Computed values

CsOH (Cmc21) was studied in rVV10, where its lattice parameter along the a axis equals 4.352 Å, its lattice constant b equals 11.421 Å and its unit-cell edge length c equals 4.443 Å.